Computed values

Calculations on an O atom (bonded to 1 Ga and 3 Zn; 3.03 Å from the defect) at interstitial H (charge +1; as a hydroxyl; nearest metals Ga at 2.4 Å, Ga at 2.5 Å, Zn at 2.8 Å, Zn at 2.8 Å and Ga at 3.0 Å) in amorphous Ga-Zn-O with Ga:Zn = 1:1 with r2SCAN meta-GGA (remark: not checked against measurements; a learned potential made the glass; without the cell's charged background, about 0.2 eV higher per unit of positive charge; with the core hole its sign may differ) yield an initial-state ΔBE(O 1s) vs. the O mean in the defect-free film of 0.34 eV and an initial-state O 1s core-level shift (CLS) from the same atom's binding energy in the pristine structure of 0.19 eV.

With ωB97M-V/SMD//B3LYP-D4, we obtain for the combined attack of HF and H₃O⁺ in water that cleaves the Ge–N bond of the oxidized germanium nitride surface model GeF₃-NH₂ (3 additional explicit water molecules, 1 M preassociated etchant, associative pathway) (remark: this method missed its lab check) a G_rel of the reactant complex (RC) at 25 °C, with the infinitely separated reactants set to zero of 27.7 kJ/mol, a ΔG_TS1 referenced to the separate reactants (Ge–F bond making and H transfer, T = 25 °C) of 28.6 kJ/mol, a free energy of intermediate 1 (adduct) at 25 °C with respect to the separated reactants of -8.1 kJ/mol, a ΔG of the second intermediate vs. separated reactants (adduct, 25 °C) of -51.9 kJ/mol, a TS3 free energy relative to the reactants at infinite separation (Ge-O bond-forming step with H transfer, T = 25 °C) of -47.0 kJ/mol and an Int3 adduct free energy vs. free reactants (25 °C) of -92.5 kJ/mol.

With PW6B95-D3(BJ)//ωB97X-D3(BJ), we obtain for the reactant complex (RC) for the ligand-exchange reaction InF₃ + SiCl₄ → InClF₂ + SiCl₃F in the gas phase (spin multiplicity 1) (remark: not checked against measurements) a H(298 K) − ΣH(free reactants, 298 K) of -38.2 kJ/mol.

With G0W0@ωB97X-D3(BJ)//ωB97X-D3(BJ), we obtain for gaseous CrO2H2 (name: dihydridodioxochromium) (remark: not checked against measurements) a vertical ionization energy from occupied level 1 (counted from the HOMO, degenerate levels as one) of 12.4 eV, a vertical ionization energy from occupied level 2 (counted from the HOMO, degenerate levels as one) of 12.7 eV, a vertical ionization energy from occupied level 3 (counted from the HOMO, degenerate levels as one) of 13.2 eV, a vertical ionization energy from occupied level 4 (counted from the HOMO, degenerate levels as one) of 14.0 eV, a vertical ionization energy from occupied level 5 (counted from the HOMO, degenerate levels as one) of 14.0 eV and a vertical ionization energy from occupied level 6 (counted from the HOMO, degenerate levels as one) of 14.5 eV.

With HISS, we obtain for interstitial H near the interface of SiO2 on Si(001) (0.6 Å into the amorphous SiO2 from interface 1, bonded to 2 Si at charge +1, bonded to 1 Si at charge -1, Fermi level at the VBM of Si, against H2 molecules) (remark: one site in one model; not checked against measurements) a formation energy of the defect with charge q = -1 of 2.44 eV.

With r2SCAN meta-GGA, we obtain for an O atom (bonded to 4 In; 3.64 Å from the defect) at an O vacancy holding two H (charge 0; as two H on metals; the missing O was bonded to 2 Ga; nearest metals Ga at 1.7 Å, Ga at 1.9 Å, Ga at 2.6 Å, In at 3.4 Å and In at 3.5 Å) in amorphous In-Ga-O with In:Ga = 1:2 (remark: not checked against measurements; a learned potential made the glass; includes a lasting rearrangement of the glass; with the core hole its sign may differ) an initial-state ΔBE(O 1s) vs. the O mean in the defect-free film of 0.18 eV and an initial-state O 1s core-level shift (CLS) from the same atom's binding energy in the pristine structure of 0.08 eV.

With r²SCAN+rVV10, we obtain for adsorbed Mo(CO)₆ on a bare monoclinic HfO₂ (001) surface (adsorbed without dissociation, 0.95/nm²) (remark: the surface is metastable, as it has a lower form; a bond of the surface opens) an E_def(surface) of 4.27 eV, an adsorbate deformation energy of 3.39 eV, an adsorbate-surface interaction energy E_int at the adsorbed geometry of -9.94 eV and a nonlocal dispersion contribution to the adsorption energy of -0.58 eV.

With r²SCAN-D4//ωB97X-D3(BJ), we obtain for the gas-phase protolysis Pt(MeCp)(CH3)(OH)2 + H2O → Pt(MeCp)(OH)3 + CH4 (remark: the same calculation in ωB97M-V missed its lab check on activation energies) an enthalpy of the singlet transition state relative to the separated reactants at 298 K of 167.3 kJ/mol.

Calculations on O migration by the interstitial mechanism in Nb2N in P-31m (in the fastest direction, within the (001) plane) with PBEsol + harmonic transition-state theory on rescaled r²SCAN geometries and vibrations (remark: not checked against measurements) yield a common logarithm of the diffusion constant in m² s⁻¹ at 100 °C of -31.4, a common logarithm of the diffusion constant in m² s⁻¹ at 400 °C of -20.1, a common logarithm of the diffusion constant in m² s⁻¹ at 800 °C of -14.9, an apparent activation energy of the diffusion coefficient at 400 °C of 1.88 eV and a log10 of the diffusion pre-exponential factor D_0 (m²/s) at 400 °C of -6.0.

With r²SCAN molecular dynamics, we obtain for the recoil ejection of N from the surface of TiN(111), with a full layer of F in the places of the next N (N sitting 2.45 Å below the top atom, 6-fold coordinated to substrate Ti, one run after a 17.59 eV kick straight out along the normal, lateral cell area 0.93 nm², 0 K) a maximum restoring force on the N atom of 6.74 eV/Å, a vertical rise Δz of N at maximum force of 0.63 angstrom, an off-normal flight angle at the point of N escape of 3 °, a lateral KE of the ejected N as it comes clear of 0.00 eV, a substrate kinetic energy as the nitrogen atom escapes from the surface of 3.28 eV and a largest slab-atom displacement at the moment the ejected N comes clear of 0.96 angstrom.

With PBEsol on HSE06 geometries, we obtain for F on C's site next to Ti on Si's site in 4H-SiC in P63mc (4H polytype, charge 0, spin 1/2, on the hexagonal site of Si and the quasi-cubic site of C, about Cs symmetry, nucleus: F with 1 Si at 1.62 Å and 1 Ti at 2.02 Å, part of the defect, 2.02 Å from the atom with the most spin) (remark: in a test radical the isotropic part was over 25% off the all-electron value) an isotropic part of the fluorine-19 hyperfine coupling of 13.5 MHz and an anisotropic ¹⁹F hyperfine constant b (A∥ = a + 2b) of 67.3 MHz.

Calculations on an ordered monolayer of the carboxylic acid C12H24O2 (R-COOH → RCOO* + ½ H2, R = undecyl) on bare Ni(111) (3.85 molecules per nm², 1 per cell) with optB88-vdW on rev-vdW-DF2 geometries (remark: not checked against measurements; noisy by about 0.05 eV) yield a work function Φ of the uncoated substrate of 5.39 eV.